Q: What does r2SCAN+rVV10 give for interstitial Mo in rhombohedral Sb2Te3 in R-3m?
A: The Bader charge of the Mo atom (defect charge +2) is 0.77 e and the Bader charge of the Mo atom (defect charge 0) is 0.51 e.